| Formula | Space group | Case | Method | Calculated smallest direct gap [eV] | measured |
|---|---|---|---|---|---|
| ScInN₂ | - | (010)-oriented film, about 9 Å thick, with Y for the outermost Sc | HSE06 | 2.921 | - |
| O3-NaCoO2 | R-3m | - | HSEsol | 3.959 | - |
| PbSn4SeTe4 | I4mm | (100) surface, 6.8 Å film | PBE | 0.634 | - |
| diamond cubic Si | Fd-3m | (001) surface, 5.4 Å film, hydrogen-capped | PBEsol | 1.925 | bulk Si (diamond, Fd-3m): smallest direct gap = 3.4 eV (approximate) |
| HgZnTe₂ | P3m1, No. 156 | (11-20)-oriented surface, 8.9 Å film | HSE06 | 2.043 | - |
| Li₂GaAlO₄ | C2/m, No. 12 | (010)-oriented surface, 4.3 Å film | HSE06@PBE | 3.680 | - |
| Ga3As2Sb | Imm2 | (010) surface, 12.5 Å film | AM05 | 0.640 | - |
| GeSiO₄ | C2/m, No. 12 | (100)-oriented surface, 13.1 Å film | HSE06@PBE | 2.276 | - |